DFT results

MACE-MPA-0 (machine-learned potential) run on ordered W0.25Mo0.75Se2 (No. 25) (remark: doubtful: it includes the strain energy of another functional's geometry) finished: heat of formation = -0.61 eV per atom
GGA-PBE run on Cd2 Mg1 Pr1 (No. 225) finished: heat of formation = -0.32 eV per atom